Computed values

At the SCAN level, the Ni-Pt compound Ni3Pt (space group No. 187) shows a calculated band gap of 0.0 eV.

At the PBE level, Pd3AgCuIn (space group P3m1) shows an electronic DOS in a window of about ±0.2 eV centered on the Fermi energy of 0.371 states/eV per atom.

According to GW (G₀W₀@PBE), 4H-SiC ((0001) biaxial strain, ε = +0.8%) has a calculated band gap of 3.1 eV. Experimentally, unstrained SiC (4H, P63mc) has a band gap of 3.2 eV (298 K).

At the LDA level, As3 Hg1 Na1 O6 (space group No. 146) (remark: doubtful) shows an effective mass of electrons of 1.03 m_e.